Computed values

At the r2SCAN level, the (0001) surface of NiAs-type CrTe (space group P63/mmc) (ending in half a plane of Te over Cr) shows a directionally averaged tensile surface stress of 0.5 N/m.